We ran DFT-r2SCAN on HgAsO₃ in R3, No. 146 and found that its net magnetization is 0.0 μB/atom.